With r2SCAN, we obtain for a (310) slab of InTb2Ge2 (space group P4/mbm, no. 127) a work function Φ of 3.55 eV.

With r2SCAN, we obtain for the (021) surface of Pr5W10Si10C3 (space group Cmmm) a surface energy per unit area of 1.84 J/m².

Calculations on Ta5Ti10C12 (space group R3, no. 146) with r2SCAN yield a magnetic moment of 0.00 μB per atom.

With Boltzmann equation in PET-MAD, on a structure that the potential relaxed and DFT didn't, we obtain for CaSe (space group P63/mmc) (temperature: 300) an average κ_L at 300 K (MLIP, BTE) of 7.42 W m⁻¹ K⁻¹, a highest principal lattice thermal conductivity at 300 K from the Peierls–Boltzmann equation with a machine-learned force field of 8.52 W m⁻¹ K⁻¹, a smallest eigenvalue of κ_lat (ML potential, phonon BTE, T = 300 K) of 6.86 W m⁻¹ K⁻¹, a ratio of maximum to minimum directional lattice thermal conductivity at 300 K from the Boltzmann transport equation with a machine learning interatomic potential of 1.24, an isotopically pure mean κ_L at 300 K (MLIP, BTE) of 7.83 W m⁻¹ K⁻¹ and an average phonon broadening relative to mode frequency at 300 K from the BTE with a machine-learning force field of 1.28 %.

Calculations on BeYC5 (space group Amm2, no. 38) with r2SCAN yield an E_f of 0.02 eV atom⁻¹.

Calculations on a (100) slab of Mg2Sr2Sb3 (space group C2/m, no. 12) with r2SCAN+rVV10 yield a surface energy per unit area of 0.67 J/m².

Calculations on potassium pentaselenide (space group C2/m, no. 12) (gap: HSE06, wavelength: 589, thickness: 100) with r2SCAN with independent particles and HSE06's gap yield a spread of the absorption onset energy E_onset between polarisations of 0.58 eV, an α at λ = 589 nm of 22.24 per μm, a theoretical maximum solar cell efficiency for a film 100 nm thick of 17.9 % and an electronic contribution to the relative permittivity at the independent-particle level of 9.49.

With r2SCAN+DMFT at 600 K with no U on the anions, paramagnetic, from the conductivity under 0.5 eV, we obtain for GaNi2O4 (space group Imma, no. 74) (double counting: following, bands: r2scan, kelvin: 600, wavelength: 5000) a ħω_p (DMFT, σ(ω) integrated from 0 to 0.5 eV) of 1.74 eV.

With r2SCAN, quasi-harmonic to first order, we obtain for Re4Al3 (space group P4/nmm) a r²SCAN orientation-averaged coefficient of linear thermal expansion at 300 K of 6.0 ppm/K, an average linear thermal expansion coefficient from 300 to 1000 K calculated with r2SCAN of 6.6 ppm/K, a r2SCAN-calculated mean Grüneisen constant at 300 K of 1.68 and a constant-volume thermal pressure coefficient at 300 K from the r2SCAN functional of 4.39 MPa/K.

With HSE06, we obtain for Ga4Si2As2TeSe3 (space group P3m1) a theoretical band-gap energy of 1.21 eV.

Calculations on Sn7Pt2Bi2Tm9SmGe2SiO42 (space group C2/m, no. 12) (temperature: 300) with r2SCAN yield an isotopically pure average lattice thermal conductivity at 300 K (r2SCAN, BTE) of 2.07 W m⁻¹ K⁻¹, a Γ_4ph/Γ_total of heat-carrying phonons at 300 K (r2SCAN, BTE) of 11.7 % and a phonon MFP at 50% of cumulative κ_L at 300 K from the Boltzmann transport equation with r2SCAN of 43.4 nm.

Calculations on MoGeSi (space group P4/nmm) with r2SCAN yield a bulk modulus of 194 GPa.